First-principles data

Task: estimate the SCAN+rVV10 result for a neutral Fe-on-Al antisite in Fe2GaAl (Fm-3m) (32-atom cell) (remark: doubtful: the cells may be in different spin or electronic states, so their differences needn't come from the stated change).
Answer: mean density of states in a window of roughly ±0.4 eV centred on E<sub>F</sub> 0.958 states/eV per atom, spin polarization ratio near the Fermi energy -47.91 %, total spin moment m<sub>s</sub> of the cell 30.41 μ_B and largest on-site spin moment 2.573 μ_B

Task: estimate the HSE06+D3(BJ) result for InS<sub>6</sub>Sb<sub>3</sub> (P2<sub>1</sub>/m, no. 11).
Answer: calculated VBM–CBM gap 1.04 eV

Task: estimate the PBEsol result for the (100) face of Ag<sub>2</sub>CuSn (Pmmn, no. 59) (6.9 Å film).
Answer: γ<sub>surf</sub> 0.85 J/m2

Task: estimate the PBEsol result for the (100) face of CoFe<sub>3</sub> (P4/nmm, no. 129) (4.2 Å film).
Answer: net magnetization 2.55 μB/atom

Task: estimate the r2SCAN result for In<sub>11</sub>Sr<sub>3</sub> (C2/m, no. 12).
Answer: mean density of states in a window of roughly ±0.4 eV centred on E<sub>F</sub> 0.355 states/eV per atom

Task: estimate the MACE-MPA-0 (machine-learned potential) result for Ir<sub>2</sub>MnNi<sub>6</sub> (P-1, no. 2) (remark: not the ground state).
Answer: mean atomic volume 12.1 Å³/atom

Q: What does PBEsol give for the (010) face of Cd<sub>3</sub>S<sub>3</sub>TeZn (Cm, no. 8) (6.2 Å film)?
A: The ionization energy is 5.85 eV.

Task: estimate the AM05 result for B<sub>2</sub>S<sub>4</sub>Sr (P2/m, no. 10).
Answer: calculated largest eigenvalue gap in the neighborhood of the Fermi level 2.457 eV and calculated highest occupied to lowest unoccupied eigenvalue gap 2.457 eV

Task: estimate the HSE06 result for B8 AlAs (remark: doubtful).
Answer: mean density of states in a window of roughly ±0.4 eV centred on E<sub>F</sub> 0.154 states/eV per atom

Task: estimate the LDA result for PtZr<sub>3</sub> (Pm-3n, no. 223) (remark: doubtful: it includes the strain energy of another functional's geometry).
Answer: ΔE<sub>f</sub> -0.59 eV/atom

Task: estimate the r2SCAN result for Al<sub>6</sub>Cu<sub>2</sub>NiPt (Cm, no. 8).
Answer: mean density of states in a window of roughly ±0.2 eV centred on E<sub>F</sub> 0.185 states/eV per atom

Task: estimate the HISS result for the (100) face of B<sub>4</sub>Mn<sub>2</sub>Mo (Immm, no. 71) (7.5 Å film).
Answer: net magnetization 0.85 μB/atom

Task: estimate the WC result for Ba2Ca3Ag2 (C2/m).
Answer: mean density of states in a window of roughly ±0.2 eV centred on E<sub>F</sub> 0.911 states/eV per atom

Q: What does HSE06 give for the (11-20) face of Cu<sub>2</sub>Ni<sub>3</sub>Ru (P3m1, no. 156) (5.1 Å film)?
A: The calculated VBM–CBM gap is 0.00 eV.

Q: What does PBEsol give for a substitutional germanium impurity at the gold site in L12 AuCu<sub>3</sub> (1 in 8)?
A: The mean density of states in a window of roughly ±0.4 eV centred on E<sub>F</sub> is 0.301 states/eV per atom.

Task: estimate the r2SCAN result for the (110) face of NiO<sub>4</sub>V (C2/c, no. 15) (13.6 Å film).
Answer: ⟨d<sub>NN</sub>⟩ 1.732 Å, film thickness (nucleus to nucleus) 11.17 Å and separation of the closest pair of atoms 1.629 Å